Relaxed structures from a DFT study of these cases:
- the reaction Ga* + en(g) → Ga(en)* (en = ethylenediamine) at a top Ga atom (originally bonded to 3 F and 2 O) on fluorinated β-Ga2O3(010), with 11.6 F per nm²
- the reaction Ga(en)* + 3 F* → Ga vacancy + GaF3(en)(g) (en = ethylenediamine) at a top Ga atom (originally bonded to 3 F and 2 O) on fluorinated β-Ga2O3(010), with 11.6 F per nm²
- the reaction Ga* + 3 F* → Ga vacancy + GaF3(g) at a top Ga atom (originally bonded to 3 F and 2 O) on fluorinated β-Ga2O3(010), with 11.6 F per nm²
- the reaction Ga* + 3 F* + en(g) → Ga vacancy + GaF3(en)(g) (en = ethylenediamine) at a top Ga atom (originally bonded to 3 F and 2 O) on fluorinated β-Ga2O3(010), with 11.6 F per nm²
- the vacancy left by removing a top Ga atom (originally bonded to 3 F and 2 O) and 3 F on fluorinated β-Ga2O3(010), with 11.6 F per nm²
- a top Ga atom (originally bonded to 3 F and 2 O) carrying 1 en (en = ethylenediamine) on fluorinated β-Ga2O3(010), with 11.6 F per nm²

They can include metastable forms and reference structures, such as a clean host or a free molecule. Learned potentials proposed many of the starting structures, and made any amorphous part.

A slab (C2F32Ga48H8N2O56), relaxed in r2SCAN+rVV10 with the first 48 atoms held:
148
Lattice="11.595 0 0 -2.9132 11.8541 0 0 0 30" pbc="T T F"
F 0.421 1.846 6.002
F 6.207 1.847 6.006
F 2.45 10.017 6.001
F 8.243 10.016 6
F 1.438 5.93 6.186
F 7.235 5.929 6.186
F 4.337 5.929 6.371
F 10.134 5.93 6.371
Ga 0.072 5.023 7.224
Ga 5.868 5.022 7.224
Ga 2.802 6.839 7.224
Ga 8.6 6.838 7.224
F 1.545 0.019 7.572
F 7.342 0.02 7.572
Ga 1.18 1.976 7.566
Ga 6.975 1.976 7.567
O 1.456 3.825 7.609
F 4.438 3.794 7.647
O 7.253 3.825 7.608
F 10.237 3.793 7.646
O 1.418 8.035 7.608
O 7.216 8.034 7.609
F -1.565 8.067 7.646
F 4.232 8.066 7.645
Ga 1.692 9.885 7.566
Ga 7.489 9.884 7.566
F 1.327 11.842 7.574
F 7.126 11.844 7.573
O 0.003 5.939 8.832
O 2.871 5.923 8.832
O 5.801 5.938 8.832
O 8.669 5.922 8.832
O 2.711 2.022 8.922
O 8.508 2.022 8.923
Ga 2.882 4.02 8.894
Ga 8.68 4.019 8.893
Ga -0.009 7.841 8.893
Ga 5.79 7.84 8.894
O 0.161 9.838 8.921
O 5.959 9.839 8.92
Ga 4.268 1.071 9.055
Ga 10.066 1.071 9.054
O 0.104 1.823 9.086
O 5.9 1.823 9.087
O 2.77 10.037 9.085
O 8.567 10.038 9.085
Ga -1.396 10.79 9.053
Ga 4.402 10.79 9.053
Ga -0.035 4.84 10.308
Ga 5.758 4.856 10.336
Ga 2.908 7.018 10.316
Ga 8.713 7.01 10.322
O 4.154 3.975 10.376
O 9.952 3.966 10.37
O -1.285 7.904 10.376
O 4.52 7.888 10.378
O 1.539 3.847 10.464
O 7.329 3.844 10.474
O 1.34 8.027 10.469
O 7.136 8.005 10.467
O 4.27 0.075 10.614
O 10.065 0.057 10.585
Ga 1.352 1.861 10.554
Ga 7.126 1.852 10.568
Ga 1.533 10.019 10.567
Ga 7.331 9.999 10.557
O -1.39 11.804 10.577
O 4.412 11.796 10.588
O 0.057 5.889 11.83
Ga 2.986 4.081 11.902
Ga 8.767 4.071 11.882
O 5.865 5.85 11.894
O 2.809 6.001 11.855
O 8.61 5.985 11.862
Ga -0.104 7.8 11.89
Ga 5.703 7.764 11.89
O 2.798 2.071 11.978
O 8.588 2.08 11.986
O 0.09 9.787 11.989
O 5.891 9.771 11.983
Ga 10.164 1.083 12.12
O 5.973 1.943 12.098
O 0.17 1.967 12.071
O 2.695 9.936 12.095
O 8.512 9.889 12.071
Ga -1.485 10.78 12.108
Ga 4.321 10.777 12.133
Ga 4.366 1.065 12.198
O 10.026 4.103 13.34
Ga 0.058 4.858 13.338
O 4.179 4.127 13.386
Ga 5.826 4.826 13.445
Ga 2.834 7.014 13.378
Ga 8.618 6.981 13.401
O -1.333 7.713 13.391
O 4.466 7.762 13.363
Ga 1.469 1.925 13.523
O 1.609 3.927 13.472
O 1.271 7.95 13.518
O 7.083 7.961 13.515
Ga 7.231 9.943 13.541
O 1.452 0.013 13.594
Ga 7.261 1.894 13.568
O 7.416 3.909 13.55
Ga 1.445 9.981 13.594
O 4.402 11.845 13.629
O 7.243 11.846 13.612
O 4.344 0.032 13.754
O 2.836 2.125 14.822
F 5.782 2.068 14.821
F -0.081 2.165 14.839
F 6.012 6.008 14.848
O -0.011 9.727 14.818
F 2.999 9.695 14.789
F 8.776 9.696 14.83
O 8.696 2.107 14.857
Ga 8.974 3.947 14.864
F 0.129 5.889 14.86
F 8.65 5.907 14.903
F 2.829 5.994 14.903
Ga -0.209 7.878 14.869
Ga 5.542 7.9 14.876
O 5.838 9.738 14.868
Ga 3.085 3.995 14.958
Ga 10.085 0.908 15.214
Ga -1.4 10.921 15.173
Ga 4.466 10.932 15.244
Ga 4.221 1.007 15.377
F 4.561 4.209 16.024
F 0.007 0.015 16.08
F 3.125 11.747 16.22
F -0.148 11.761 16.282
F 5.9 11.846 16.287
H 1.067 3.395 16.424
F 9.833 4.063 16.403
F -0.674 7.675 16.544
F 4.809 7.74 16.463
N 1.853 4.023 16.598
H 1.443 4.949 16.71
H 4.809 2.779 16.961
N 4.335 1.893 17.191
H 2.288 1.517 17.58
H 4.949 1.334 17.774
C 3.058 2.203 17.925
C 2.547 3.64 17.863
H 3.352 4.357 18.019
H 1.834 3.74 18.685
H 3.234 1.991 18.981

A slab (C2F32Ga48H8N2O56), relaxed in r2SCAN+rVV10 with the first 48 atoms held:
148
Lattice="11.595 0 0 -2.9132 11.8541 0 0 0 30" pbc="T T F"
F 0.421 1.846 6.002
F 6.207 1.847 6.006
F 2.45 10.017 6.001
F 8.243 10.016 6
F 1.438 5.93 6.186
F 7.235 5.929 6.186
F 4.337 5.929 6.371
F 10.134 5.93 6.371
Ga 0.072 5.023 7.224
Ga 5.868 5.022 7.224
Ga 2.802 6.839 7.224
Ga 8.6 6.838 7.224
F 1.545 0.019 7.572
F 7.342 0.02 7.572
Ga 1.18 1.976 7.566
Ga 6.975 1.976 7.567
O 1.456 3.825 7.609
F 4.438 3.794 7.647
O 7.253 3.825 7.608
F 10.237 3.793 7.646
O 1.418 8.035 7.608
O 7.216 8.034 7.609
F -1.565 8.067 7.646
F 4.232 8.066 7.645
Ga 1.692 9.885 7.566
Ga 7.489 9.884 7.566
F 1.327 11.842 7.574
F 7.126 11.844 7.573
O 0.003 5.939 8.832
O 2.871 5.923 8.832
O 5.801 5.938 8.832
O 8.669 5.922 8.832
O 2.711 2.022 8.922
O 8.508 2.022 8.923
Ga 2.882 4.02 8.894
Ga 8.68 4.019 8.893
Ga -0.009 7.841 8.893
Ga 5.79 7.84 8.894
O 0.161 9.838 8.921
O 5.959 9.839 8.92
Ga 4.268 1.071 9.055
Ga 10.066 1.071 9.054
O 0.104 1.823 9.086
O 5.9 1.823 9.087
O 2.77 10.037 9.085
O 8.567 10.038 9.085
Ga -1.396 10.79 9.053
Ga 4.402 10.79 9.053
Ga 5.765 4.835 10.306
Ga -0.044 4.857 10.336
Ga 2.909 7.017 10.315
Ga 8.715 7.01 10.321
O 4.152 3.97 10.382
O 9.947 3.975 10.39
O -1.277 7.895 10.378
O 4.513 7.9 10.375
O 7.335 3.841 10.469
O 1.537 3.857 10.469
O 1.34 8.02 10.472
O 7.134 8.005 10.463
O 4.262 0.078 10.612
O 10.067 0.052 10.581
Ga 1.349 1.863 10.552
Ga 7.137 1.854 10.556
Ga 1.53 10.019 10.569
Ga 7.33 9.996 10.555
O -1.391 11.805 10.58
O 4.418 11.797 10.583
O 5.84 5.857 11.846
Ga 2.969 4.091 11.891
Ga 8.774 4.074 11.927
O 0.042 5.872 11.883
O 2.811 6.006 11.862
O 8.596 5.989 11.858
Ga -0.094 7.795 11.897
Ga 5.698 7.773 11.883
O 2.795 2.094 11.995
O 8.6 2.072 11.977
O 0.097 9.794 11.992
O 5.894 9.764 11.982
Ga 10.171 1.073 12.117
O 5.974 1.943 12.072
O 0.169 1.972 12.061
O 2.697 9.938 12.089
O 8.514 9.886 12.063
Ga -1.481 10.773 12.114
Ga 4.324 10.772 12.122
Ga 4.367 1.071 12.189
Ga 5.83 4.807 13.344
O 4.164 4.135 13.428
O 9.932 4.14 13.443
Ga -0.037 4.873 13.435
Ga 2.819 7.046 13.376
Ga 8.638 6.981 13.392
O 4.479 7.739 13.38
O -1.341 7.763 13.367
Ga 1.441 1.909 13.528
Ga 7.294 1.886 13.529
O 7.392 3.894 13.5
O 1.55 3.953 13.509
O 7.082 7.936 13.514
O 1.261 7.979 13.514
Ga 7.256 9.941 13.544
O 1.476 0.007 13.598
Ga 1.454 9.99 13.603
O 4.407 11.837 13.614
O 7.245 11.841 13.607
O 4.343 0.048 13.751
F 5.754 2.087 14.714
F -0.08 2.126 14.77
O 2.808 2.163 14.834
F 5.928 5.9 14.828
F 3.025 9.67 14.756
F 8.799 9.714 14.8
O 8.669 2.08 14.868
Ga 2.95 4.028 14.864
F 0.14 5.992 14.886
F 2.814 5.999 14.886
F 8.641 5.988 14.927
Ga -0.266 7.918 14.883
Ga 5.601 7.873 14.862
O 5.861 9.718 14.858
O 0.021 9.758 14.871
Ga 8.834 3.945 15.044
Ga 10.103 0.926 15.204
Ga 4.517 10.915 15.221
Ga -1.375 10.956 15.21
Ga 4.218 1.057 15.348
H 5.601 3.95 15.988
F 0.045 0.009 16.075
F 3.218 11.664 16.236
F 2.814 0.011 16.302
F 10.158 4.005 16.258
F 5.965 11.829 16.287
F 5.162 7.633 16.542
F -1.014 7.775 16.464
F 3.267 4.164 16.609
N 7.537 4.279 16.691
H 7.564 5.296 16.735
H 6.781 1.796 16.9
C 6.133 3.854 16.925
N 4.689 1.839 17.16
H 3.979 2.568 17.311
C 6.05 2.416 17.411
H 8.148 3.966 17.444
H 5.651 4.539 17.625
H 4.515 1.092 17.825
H 6.248 2.367 18.485

A molecule (C2F3GaH8N2), relaxed in r2SCAN+rVV10:
16
C2F3GaH8N2
Ga -1.717 -0.024 -0.055
F -2.67 -1.203 -1.007
F -1.973 1.522 -0.897
F -2.144 -0.395 1.629
N -0.011 1.076 0.886
C 1.231 0.752 0.19
C 1.217 -0.738 -0.125
N -0.045 -1.044 -0.816
H 0.001 0.823 1.867
H -0.27 2.05 0.796
H 1.247 1.323 -0.741
H 2.131 1.008 0.754
H 2.093 -1.021 -0.711
H 1.229 -1.312 0.804
H -0.306 -2.023 -0.775
H -0.013 -0.795 -1.8
